Formula  Symmetry  Case  Method  Remark  ⁹¹Zr quadrupole coupling constant CQ [MHz]  Asymmetry of the EFG tensor
monoclinic zirconium(IV) oxide  P2₁/c  osmium at the zirconium position, charge -3, spin 1/2, about C1 symmetry, nucleus: Zr with 7 O at 2.06 to 2.22 Å, 3.55 Å from the atom with the most spin  hybrid DFT (HSE06)  not checked against measurements; this charge is never the stable one  -18.0  0.45